DFT results

## rubidium niobium telluride (Rb3NbTe4) [P-421c]
r2SCAN+rVV10 results
remark: without LO-TO splitting
ω_max(Γ): 263 cm^-1

## Na2BaSnS4 [I-42d], temperature: 300
Boltzmann equation in PET-MAD, on a structure that the potential relaxed and DFT didn't results
proportion of lattice thermal conductivity due to interband phonon tunnelling at 300 K (Boltzmann transport, machine-learned interatomic potential): 25 %
fractional four-phonon scattering rate Γ_4/Γ_tot of heat-carrying phonons at 300 K from the Boltzmann transport equation (BTE) using an ML interatomic potential: 11 %
thermal-conductivity-weighted median phonon mean free path at 300 K from the BTE with a machine-learning interatomic potential: 10.3 nm

## KICl2 (potassium iododichloride) [P4/mmm]
r2SCAN+rVV10 results
lowest optical phonon frequency at Γ: 59 cm^-1
highest zone-centre vibrational frequency including the LO shift: 280 cm^-1

## CdSiP2 (cadmium silicon diphosphide) [Pmc21]
r2SCAN+rVV10 results
lowest optical phonon frequency at Γ: 39 cm^-1
highest zone-centre vibrational frequency including the LO shift: 535 cm^-1

## CuZn3GaS5 [C2221]
r²SCAN results
net magnetization: 0.00 Bohr magnetons per atom

## cesium potassium platinum germanide (CsK2PtGe4) [Pmmn]
a learned potential, on a structure that the potential relaxed and DFT didn't results
volume after relaxation with a machine-learning interatomic potential instead of DFT: 30.20 Å^3/atom
formation energy from a machine-learning potential on its own relaxed structure without DFT relaxation: -0.225 eV/atom
MLP-predicted formation energy with respect to competing phases for a structure relaxed by the MLP only, without DFT: 71 meV/atom

## Cs2AuSbCl6 [Fm-3m]
HSE06 results
calculated minimum vertical gap between the valence and conduction bands: 2.28 eV

## half-Heusler TiNiSb
r²SCAN results
solar absorptance of a flat surface: 57 %
plasmonic FOM (−Re ε/Im ε) at 555 nm: 0.00
reflectivity at 555 nm: 47 %
visible light transmittance of a film 10 nm thick: 24 %
555 nm reflectivity contrast between light polarizations: 1 points
ω_p,mid/ω_p,max (principal values): 1

## CsBS2 [I4/mcm]
r²SCAN results
net magnetization: 0.00 Bohr magnetons per atom

## Tl4BSe3Cl [R3m]
r²SCAN results
volume per atom: 30.4 Å^3/atom

## ThAl3 [P63/mmc]
r²SCAN results
enthalpy of formation: -0.43 eV/atom
expt.: formation enthalpy -0.289 eV/atom (298 K)

## 1T-titanium(IV) telluride
r²SCAN results
density ρ: 5.82 g cm⁻³
energy relative to competing phases: -36 meV/atom
E_coh: 3.90 eV/atom
DOS(E_F): 0.38 per eV per atom
expt.: density 6.34 g/cm³ (hexagonal), cohesive energy 3.84 eV per atom (heats of formation)

## HgTeO3 (mercuric tellurite) [Aem2]
r2SCAN+rVV10 results
lowest optical phonon frequency at Γ: 34 cm^-1
highest zone-centre vibrational frequency including the LO shift: 726 cm^-1
smallest eigenvalue of the total (electronic + ionic) static dielectric tensor: 15.64

## PbHfO3 [Ima2]
DD-r2SCANH with spin-orbit coupling results
offset of the lowest direct gap above the band gap computed with DD-r²SCANH: 0.00 eV

## Rb-Na-Bi compound RbNa2Bi [P63/mmc]
r2SCAN+rVV10 results
net magnetization: 0.00 Bohr magnetons per atom

## NaBa3S3Cl [R3m]
r²SCAN results
enthalpy of formation: -2.28 eV/atom